Formula; System; Method; Remark; Result
amorphous indium gallium oxide with an atomic In:Ga ratio of 1:5; "O atom (bonded to 1 In and 3 Ga; 3.86 Å from the defect) at an O vacancy holding two H (charge +2; as one H on metal and a hydroxyl; the missing O was bonded to 3 Ga; nearest metals Ga at 1.8 Å, Ga at 2.1 Å, Ga at 2.1 Å, Ga at 3.1 Å and Ga at 3.6 Å)"; HSE06 on r²SCAN geometries; "such values missed their lab check; a learned potential made the glass"; oxygen-17 quadrupolar coupling C_Q 1.74 MHz
amorphous In-Ga oxide (In:Ga = 2:1); "O atom (bonded to 3 In and 1 Ga; 3.18 Å from the defect) at two interstitial H from a split H2 (charge 0; as one H on metal and a hydroxyl; the metals nearest to either H are In at 1.8 Å, Ga at 2.6 Å, In at 2.7 Å, In at 2.7 Å and In at 2.8 Å)"; r²SCAN; "such values missed their lab check; a learned potential made the glass"; "oxygen-17 quadrupolar coupling C_Q 2.25 MHz; EFG asymmetry parameter η 0.69"
amorphous indium zinc oxide with an atomic In:Zn ratio of 1:2; "O atom (bonded to 2 In and 2 Zn; 3.33 Å from the defect) at an O vacancy holding one H (charge -1; as H on metal; the missing O was bonded to 5 Zn; nearest metals Zn at 1.8 Å, Zn at 1.9 Å, Zn at 2.1 Å, Zn at 2.2 Å and Zn at 2.3 Å)"; r²SCAN; "such values missed their lab check; a learned potential made the glass; it may ionize in a larger cell; metals trap two of the electrons, and in HSE06 such forms are almost never as stable as charge +1"; "oxygen-17 quadrupolar coupling C_Q 1.00 MHz; EFG asymmetry parameter η 0.60"
amorphous Ga-Zn oxide (Ga:Zn = 5:1); "O atom (bonded to 3 Ga; 2.92 Å from the defect) at interstitial H (charge -1; as H on metal; nearest metals Ga at 1.7 Å, Zn at 1.7 Å, Ga at 3.0 Å, Ga at 3.1 Å and Ga at 3.2 Å)"; LAK on r²SCAN geometries; "such values missed their lab check; a learned potential made the glass; usually not the lowest form at this charge; includes a lasting rearrangement of the glass"; oxygen-17 quadrupolar coupling C_Q 5.24 MHz
amorphous mixed oxide of indium, gallium and zinc in the atomic proportions 2:1:3; "O atom (of a hydroxyl; neighbours Zn at 2.06 Å (which has 4 O), In at 2.17 Å (5 O), In at 2.50 Å (6 O); H at 0.985 Å; 0.98 Å from the defect) at two interstitial H from a split H2 (charge 0; as one H on metal and a hydroxyl; the metals nearest to either H are Zn at 1.7 Å, Zn at 1.8 Å, Zn at 2.2 Å, In at 2.6 Å and In at 2.8 Å)"; r²SCAN; "such values missed their lab check; a learned potential made the glass"; "oxygen-17 quadrupolar coupling C_Q -4.71 MHz; EFG asymmetry parameter η 0.42"
amorphous gallium zinc oxide with an atomic Ga:Zn ratio of 1:1; "O atom (bonded to 2 Ga and 1 Zn; 2.94 Å from the defect) at an O vacancy (charge 0; the missing O was bonded to 1 Ga and 3 Zn; nearest metals Zn at 1.6 Å, Ga at 1.6 Å, Zn at 1.8 Å, Ga at 3.0 Å and Zn at 3.0 Å)"; r²SCAN; "such values missed their lab check; a learned potential made the glass"; "oxygen-17 quadrupolar coupling C_Q 5.65 MHz; EFG asymmetry parameter η 0.88"
amorphous Ga-Zn oxide (Ga:Zn = 2:1); "O atom (bonded to 3 Ga; 2.49 Å from the defect) at an O vacancy with one H 2.0 Å away (charge -1; as H on metal; the missing O was bonded to 2 Ga and 2 Zn; the metals nearest to the vacant site are Ga at 1.5 Å, Zn at 1.6 Å, Ga at 2.0 Å, Zn at 2.7 Å and Zn at 2.8 Å)"; HSE06 on r²SCAN geometries; "such values missed their lab check; a learned potential made the glass; metals trap two of the electrons; the sign means little, as η is near 1"; oxygen-17 quadrupolar coupling C_Q -6.27 MHz
amorphous InGaZnO4 (cooled at 3 K/ps); O atom (bonded to 1 In, 1 Ga and 2 Zn at 1.87 to 2.37 Å), defect-free, quenched sample 6; LAK on r²SCAN geometries; "such values missed their lab check; a learned potential made the glass"; oxygen-17 quadrupolar coupling C_Q 2.80 MHz
amorphous mixed oxide of indium, gallium and zinc in the atomic proportions 5:1:6; "O atom (bonded to 3 In and 1 Ga; 3.51 Å from the defect) at an O vacancy with one H 3.3 Å away (charge -1; as H on metal; the missing O was bonded to 2 In and 2 Zn; the metals nearest to the vacant site are In at 1.6 Å, Zn at 1.8 Å, Zn at 2.0 Å, Zn at 2.3 Å and Zn at 3.6 Å)"; r²SCAN; "such values missed their lab check; a learned potential made the glass; it may ionize in a larger cell; metals trap two of the electrons, and in HSE06 such forms are almost never as stable as charge +1"; "oxygen-17 quadrupolar coupling C_Q 2.15 MHz; EFG asymmetry parameter η 0.74"
amorphous In-Zn oxide (In:Zn = 2:1); "O atom (bonded to 3 In; 3.04 Å from the defect) at an O vacancy (charge +2; the missing O was bonded to 3 In and 1 Zn; nearest metals In at 2.3 Å, Zn at 2.4 Å, In at 2.7 Å, In at 2.8 Å and In at 3.0 Å)"; HSE06 on r²SCAN geometries; "such values missed their lab check; a learned potential made the glass; includes a lasting rearrangement of the glass"; oxygen-17 quadrupolar coupling C_Q 6.20 MHz
amorphous In-Ga-Zn oxide (In:Ga:Zn = 1:3:2); "O atom (bonded to 2 Ga and 2 Zn; 3.05 Å from the defect) at an O vacancy (charge 0; the missing O was bonded to 2 Ga and 1 Zn; nearest metals Ga at 1.5 Å, Ga at 1.6 Å, Zn at 1.9 Å, Ga at 3.5 Å and Zn at 3.5 Å)"; HSE06 on r²SCAN geometries; "such values missed their lab check; a learned potential made the glass"; oxygen-17 quadrupolar coupling C_Q -2.93 MHz
amorphous mixed oxide of indium, gallium and zinc in the atomic proportions 3:1:1; "O atom (bonded to 3 In and 1 Ga; 2.96 Å from the defect) at an O vacancy (charge 0; the missing O was bonded to 4 In; nearest metals In at 1.8 Å, In at 1.9 Å, In at 2.3 Å, In at 2.8 Å and Zn at 3.8 Å)"; LAK on r²SCAN geometries; "such values missed their lab check; a learned potential made the glass; the structure isn't a minimum in HSE06; includes a lasting rearrangement of the glass; the sign means little, as η is near 1"; oxygen-17 quadrupolar coupling C_Q -2.87 MHz
amorphous In-Ga-Zn oxide (In:Ga:Zn = 3:1:2); "O atom (bonded to 1 Ga and 2 Zn; 3.64 Å from the defect) at interstitial H (charge -1; as a hydroxyl; nearest metals Ga at 2.6 Å, In at 2.7 Å, In at 2.7 Å, Zn at 2.8 Å and Zn at 2.8 Å)"; HSE06 on r²SCAN geometries; "such values missed their lab check; a learned potential made the glass; metals trap two of the electrons, and in HSE06 such forms are almost never as stable as charge +1; includes a lasting rearrangement of the glass"; oxygen-17 quadrupolar coupling C_Q 5.01 MHz
amorphous In-Ga-Zn oxide (In:Ga:Zn = 1:2:1); O atom (bonded to 1 In, 1 Ga and 1 Zn at 1.85 to 2.06 Å), defect-free, quenched sample 8; LAK on r²SCAN geometries; "such values missed their lab check; a learned potential made the glass"; oxygen-17 quadrupolar coupling C_Q 4.15 MHz
amorphous mixed oxide of indium, gallium and zinc in the atomic proportions 1:3:6; "O atom (bonded to 2 In and 2 Zn; 3.58 Å from the defect) at interstitial H (charge -1; as a hydroxyl; nearest metals Zn at 2.6 Å, Zn at 2.6 Å, Zn at 2.6 Å, Ga at 2.6 Å and Zn at 2.8 Å)"; r²SCAN; "such values missed their lab check; a learned potential made the glass; it may ionize in a larger cell; metals trap two of the electrons, and in HSE06 such forms are almost never as stable as charge +1; includes a lasting rearrangement of the glass"; "oxygen-17 quadrupolar coupling C_Q -1.89 MHz; EFG asymmetry parameter η 0.79"
amorphous In-Zn oxide (In:Zn = 5:1); "O atom (bonded to 3 In; 2.85 Å from the defect) at interstitial H (charge -1; as H on metal; nearest metals In at 1.9 Å, In at 2.0 Å, Zn at 2.7 Å, In at 2.9 Å and In at 3.5 Å)"; HSE06 on r²SCAN geometries; "such values missed their lab check; a learned potential made the glass; usually not the lowest form at this charge; includes a lasting rearrangement of the glass"; oxygen-17 quadrupolar coupling C_Q 4.79 MHz
Ga2O3 with an amorphous structure; "O atom (bonded to 3 Ga; 3.62 Å from the defect) at an O vacancy (charge 0; the missing O was bonded to 3 Ga; nearest metals Ga at 1.4 Å, Ga at 1.7 Å, Ga at 2.3 Å, Ga at 3.3 Å and Ga at 3.4 Å)"; LAK on r²SCAN geometries; "such values missed their lab check; a learned potential made the glass; includes a lasting rearrangement of the glass"; oxygen-17 quadrupolar coupling C_Q 5.30 MHz
amorphous Ga-Zn oxide (Ga:Zn = 1:2); O atom (bonded to 1 Ga and 2 Zn at 1.80 to 1.97 Å), defect-free, quenched sample 6; LAK on r²SCAN geometries; "such values missed their lab check; a learned potential made the glass"; oxygen-17 quadrupolar coupling C_Q 4.47 MHz
amorphous mixed oxide of indium, gallium and zinc in the atomic proportions 1:1:2; O atom (bonded to 2 Ga and 1 Zn at 1.85 to 1.89 Å), quenched structure 8, no defects; LAK on r²SCAN geometries; "such values missed their lab check; a learned potential made the glass"; oxygen-17 quadrupolar coupling C_Q 4.98 MHz
amorphous indium zinc oxide with an atomic In:Zn ratio of 1:1; "O atom (bonded to 2 In and 1 Zn; 2.68 Å from the defect) at an O vacancy holding two H (charge +2; as one H on metal and a hydroxyl; the missing O was bonded to 2 In and 2 Zn; nearest metals Zn at 1.9 Å, In at 2.1 Å, Zn at 2.6 Å, In at 3.0 Å and In at 3.6 Å)"; HSE06 on r²SCAN geometries; "such values missed their lab check; a learned potential made the glass"; oxygen-17 quadrupolar coupling C_Q 2.60 MHz
amorphous mixed oxide of indium, gallium and zinc in the atomic proportions 1:4:1; O atom (bonded to 2 Ga and 1 Zn at 1.83 to 1.98 Å), quenched structure 6, no defects; r²SCAN with semicore states; "such values missed their lab check; a learned potential made the glass"; oxygen-17 quadrupolar coupling C_Q 5.92 MHz
amorphous mixed oxide of indium, gallium and zinc in the atomic proportions 2:3:1; O atom (bonded to 4 In at 2.10 to 2.24 Å), quenched structure 5, no defects; LAK on r²SCAN geometries; "such values missed their lab check; a learned potential made the glass"; oxygen-17 quadrupolar coupling C_Q -1.44 MHz
amorphous indium zinc oxide with an atomic In:Zn ratio of 1:5; "O atom (bonded to 1 In and 3 Zn; 3.19 Å from the defect) at an O vacancy holding one H (charge +1; as H on metal; the missing O was bonded to 1 In and 3 Zn; nearest metals Zn at 2.1 Å, Zn at 2.2 Å, Zn at 2.4 Å, In at 2.4 Å and Zn at 3.1 Å)"; HSE06 on r²SCAN geometries; "such values missed their lab check; a learned potential made the glass; the sign means little, as η is near 1"; oxygen-17 quadrupolar coupling C_Q 1.70 MHz
amorphous mixed oxide of indium, gallium and zinc in the atomic proportions 5:1:3; "O atom (bonded to 1 In, 1 Ga and 1 Zn; to 1 In and 2 Zn without the defect; 1.63 Å from the defect) at interstitial H (charge -1; as a hydroxyl; nearest metals Zn at 2.3 Å, In at 2.6 Å, Ga at 2.8 Å, In at 2.9 Å and Zn at 3.0 Å)"; LAK on r²SCAN geometries; "such values missed their lab check; a learned potential made the glass; it may ionize in a larger cell; metals trap two of the electrons, and in HSE06 such forms are almost never as stable as charge +1; the sign means little, as η is near 1"; oxygen-17 quadrupolar coupling C_Q -2.13 MHz